{"compound": "Y3MgC", "space_group": "Pm-3m", "system": "+3% uniaxial strain along [110]", "method": "HISS+SOC", "theoretical band gap [eV]": 0.00}
{"compound": "LaRhSiN", "space_group": "P4/nmm", "method": "DFT-PBEsol", "room-temperature resistivity [micro-ohm cm]": 35.9}